Within PET-MAD-S 1.6 (machine-learned potential), Al2PAs (space group P-4m2) (ε_biax = -1.2% in the (001) plane) is found to have an E_strain of 2.184 meV per atom and a mean biaxial stress (tension positive) of -1.395 GPa.
SnSi4C5 (space group R3m) ([1-100]–[0001] shear strain: +6.75%) was studied in PET-OMAD-S (machine-learned potential), where its E_strain equals 19.02 meV per atom and its shear stress τ equals 8.078 GPa.
MgPtTiO4 (space group Imma) (under uniaxial strain of +2% in the [001] direction) was studied in MACE-MPA-0 (machine-learned potential), where its E_strain equals 0.796 meV per atom and its tension-positive uniaxial stress equals 1.138 GPa.
MgCd3Zn2Te6 (space group P3m1) (+2% biaxial strain in (0001), no Poisson relaxation) was studied in SevenNet-l3i5+D3(BJ) (machine-learned potential), where its E_strain equals 7.056 meV per atom and its mean biaxial stress (tension positive) equals 1.671 GPa.
Within DFT-PBEsol, CsSnBrI2 perovskite (space group P4/mmm) (ε_biax = +1.5% in the (001) plane) (remark: doubtful) is found to have an E_strain of 2.805 meV per atom.
InGa4As5 (space group R3m) (under uniaxial strain of -0.8% in the [1-100] direction) was studied in DFT-PBE, where its E_strain equals 0.483 meV per atom and its tension-positive uniaxial stress equals -0.729 GPa.
Within SevenNet-0 (machine-learned potential), HfZrTiN3 (space group P3m1) (+2.25% biaxial strain in the (0001) plane, other dimensions held) is found to have an E_strain of 20.17 meV per atom and a mean biaxial stress (tension positive) of 12.26 GPa.
NaAgSe (space group P4/nmm) (-1.5% biaxial strain in the (001) plane) was studied in DFT (r2SCAN), where its E_strain equals 2.167 meV per atom and its mean biaxial stress (tension positive) equals -1.199 GPa.
Within DFT-PBE, HfZrNb2O8 (space group P2/m) (under uniaxial strain of -0.8% in the [001] direction) is found to have an E_strain of 0.359 meV per atom and a tension-positive uniaxial stress of -1.193 GPa.
Within MACE-MPA-0 (machine-learned potential), an isolated sheet of MoReS4 (uniaxial Δa/a0 = +0.5%, with a the shortest lattice vector) is found to have an E_strain of 0.238 meV per atom and a uniaxial stress (tension positive) of 0.499 N/m.
Within WC, GaAl3N4 (space group P3m1) (under uniaxial strain of -0.8% in the [0001] direction) is found to have an E_strain of 0.697 meV per atom and a tension-positive uniaxial stress of -2.576 GPa.
NbMo3 (space group Cmmm) (under uniaxial strain of -2% in the [010] direction) was studied in PET-OMat-S (machine-learned potential), where its E_strain equals 4.722 meV per atom and its tension-positive uniaxial stress equals -4.654 GPa.
Within PET-OMat-S (machine-learned potential), Ta5W2C7 (space group R-3m) (+2.25% biaxial strain in (0001), no Poisson relaxation) is found to have an E_strain of 23.63 meV per atom and a mean biaxial stress (tension positive) of 14.65 GPa.
Within MEAM (force field), MnFeCoNi (space group Pmm2) (+1.6% biaxial strain in (001), no Poisson relaxation) is found to have an E_strain of 7.294 meV per atom and a mean biaxial stress (tension positive) of 6.098 GPa.
Within DFT-PBE, HfTi2Nb2N5 (space group R3m) (uniaxial [0001] strain of +2%, laterally clamped) is found to have an E_strain of 5.801 meV per atom and a tension-positive uniaxial stress of 8.872 GPa.
cubic ReO3 (ε_biax = +0.5% in the (110) plane) was studied in PET-OMat-S (machine-learned potential), where its E_strain equals 0.880 meV per atom and its mean biaxial stress (tension positive) equals 2.054 GPa.